* perovskite BaTiO3 with 4 Ba replaced by Sr and 4 Ti by Zr in a supercell of 8 formula units, one special quasirandom structure, stress-free geometry, space group P1, pseudocubic a ≤ b ≤ c, mechanically clamped single domain at 0 K: DFT (LDA) (remark: the same calculation in r2SCAN+rVV10 missed its lab check; seems to include a switch that may be irreversible; the cell is polar, so this may be a frozen ferroelectric's response) effective k value along a over ±1 MV/cm 136, induced polarization along the a axis at 1 MV/cm for the stiffer field polarity 5.53 μC cm⁻², a-axis stored energy density U at 1 MV/cm for the stiffer polarity 2.66 J/cm³, polarization change ΔP along a under 1 MV/cm applied in the dielectrically softer sense 18.40 μC cm⁻², dielectric energy density under 1 MV/cm applied in the more polarizable sense along a 4.17 J/cm³